DFT results

1. an O vacancy with added NH near the interface of amorphous SiO2 on amorphous InGaZnO4, 0.8 Å into the amorphous InGaZnO4 from interface 1: HSE06 hybrid DFT (remark: one site in one model; a lower structure may be missing; not checked against measurements) energy released on capture of a gas-phase NH radical (E$_F$ = E$_{VBM}$ + E$_g$ in amorphous InGaZnO$_4$) 5.02 eV